DFT results

* orthorhombic MoHf3N2 in Amm2: DFT-PBE lattice constant a 3.221 Å, lattice constant b 7.516 Å, lattice constant c 7.242 Å, density 12.49 g/cm³, mean distance to the nearest neighbour 2.151 Å, mean distance from Mo to its 3 nearest neighbours 2.145 Å
* orthorhombic TiSi (titanium monosilicide) in Cmmm, (010) slab, 10.5 Å film: DFT-PBEsol density of states within about 0.2 eV of the Fermi level 0.710 states/eV per atom
* LaSi2NbO8 in I-4m2, (100) surface, 10.4 Å film: DFT-PBEsol electron affinity 4.57 eV
* hexagonal BeNaAs in P63/mmc: HSEsol computed smallest direct gap 2.128 eV
* tetragonal LiGaSe2 (LGSe) in I-42d: DFT-PBEsol mean electron effective mass 0.23 electron masses
* hexagonal diamond Sn in P63/mmc, (10-10) surface, 8.0 Å film, hydrogen-capped: DFT-PBEsol electron affinity 3.89 eV
* orthorhombic Pt2CoSi6 in Immm: PET-OMat-S (machine-learned potential) volume 15.1 Å³ per atom
* monoclinic Pt4SSe7 in Pm: vdW-DF-cx density of states within about 0.4 eV of the Fermi level 0.249 states/eV per atom